DFT results

compound & symmetry & system & theory & near-Fermi-level density of states (DOS, window half-width ≈ 0.2 eV) [states/eV per atom] \\
\hline
V$_2$CrMn & Fm$\bar{3}$m, No. 225 & (110)-oriented surface, 4.0 Å film & HSE06 & 0.891 \\
MgAu$_7$Al$_2$ & I4/mmm, No. 139 & - & vdW-DF3-opt1 & 0.292 \\